Computed values

* YSc2AlN4 (space group Pm): LAK electron effective mass m* 0.73 m_e
* Al3LuLa2O9 (space group Cmmm), 3 GPa: PBE electron effective mass m* 0.54 m_e
* ilmenite cadmium titanate (space group R-3): LDA electron effective mass m* 1.98 m_e
* Y2GaBN4 (space group Pm): LDA electron effective mass m* 0.99 m_e
* BaCaTi2O6 (space group Amm2): PBE electron effective mass m* 0.80 m_e
* Sr2HfGeO6 (space group Fm-3m): r2SCAN+rVV10 electron effective mass m* 0.87 m_e
* perovskite KZnF3 (space group Pm-3m), +1% uniaxial strain along [001]: PBE electron effective mass m* 0.45 m_e
* TiHfN2F2 (space group P-4m2): revPBE electron effective mass m* 3.61 m_e
* Ti2AlKO6 (space group Amm2): PBEsol electron effective mass m* 2.22 m_e
* Al2InGa3As6 (space group P31m), +0.8% biaxial strain in the (0001) plane: PBEsol electron effective mass m* 0.04 m_e
* Ti2ScKO6 (space group P4/mmm): PBE (remark: doubtful) electron effective mass m* 0.60 m_e
* 10H-silicon carbide (space group P3m1), ε_[0001] = +1%, uniaxial: GFN1-xTB (tight binding) electron effective mass m* 0.60 m_e [measured: unstrained SiC (α, P63mc): electron mass = 0.6 m_e (averaged effective mass)]
* MoSeTe (space group P6_3mc): PBE electron effective mass m* 0.50 m_e
* GaInO3 (space group Cm), ε_[010] = -3.6%, uniaxial: PBE electron effective mass m* 0.19 m_e
* Hf2CaBaO6 (space group P4/mmm), 5 GPa: PBE electron effective mass m* 0.49 m_e
* Ga7P6As (space group R3m): LDA electron effective mass m* 0.31 m_e
* SnGeSiN4 (space group Pm), ε_[100] = +1%, uniaxial: PBE+D3(BJ) electron effective mass m* 0.30 m_e
* wurtzite magnesium telluride (space group P6_3mc), -3% (10-10) biaxial strain: r2SCAN+SOC electron effective mass m* 0.19 m_e
* ZrAl2BaO6 (space group I-42m): PBEsol electron effective mass m* 2.02 m_e
* CrAsO4 (space group Cmcm): r2SCAN (remark: not the ground state) electron effective mass m* 0.66 m_e
* cubic CsGeBr3 (space group Pm-3m): TASK electron effective mass m* 0.15 m_e
* Li6NbAsO8 (space group P2): PBEsol electron effective mass m* 1.39 m_e
* ZrSi7C8 (space group P3m1): PBEsol electron effective mass m* 1.00 m_e
* YLa3O6 (space group P3m1): revPBE electron effective mass m* 1.74 m_e
* SnSiO4 (space group P2), ε_[010] = -1.5%, uniaxial: LAK electron effective mass m* 0.46 m_e
* HfSnO3 (space group R-3), ε_biax = -4.5% in the (0001) plane, all other strains zero: rev-vdW-DF2 electron effective mass m* 0.99 m_e
* AlInO3 (space group C2/m), uniaxial strain ∥ [001]: +4.5%, transverse dimensions constant: WC electron effective mass m* 0.27 m_e
* Ti3HfO8 (space group Cm), +2% (100) biaxial strain: PBE electron effective mass m* 0.66 m_e
* indium monofluoride, two-dimensional crystal: GLLB-SC electron effective mass m* 0.48 m_e
* MoWSe2Te2 (space group P-6m2), -1.2% (0001) biaxial strain: r2SCAN+rVV10 electron effective mass m* 0.72 m_e
* FeOCl-type titanium nitride bromide, -1.5% (001) biaxial strain: LDA+U electron effective mass m* 0.46 m_e
* GeSi2O6 (space group C2), +3% (001) biaxial strain: PBEsol electron effective mass m* 0.54 m_e